Calculated properties

- La3SnO6 (lanthanum tin oxide) [#36]: r²SCAN calculated band gap with spin-orbit coupling 0.00 eV
- Pa2S3 (protactinium sulfide) [#62]: r²SCAN calculated band gap with spin-orbit coupling 0.00 eV